{"formula": "0.25 ML O(fcc)/Ir(111)-(2×2)", "case": "surface O atom (bonded to 3 Ir, and to Al of the adsorbate; 0.1 Å above the adsorbate-free surface's top heavy atom) beside intact adsorbed AlEt3, θ = 0.98 nm⁻²", "xc": "r2SCAN+rVV10", "remark": "at best metastable, as a reacted form is lower", "bond length O-Ir [Å]": 2.10, "bond length O-Al (to the adsorbate) [Å]": 1.86}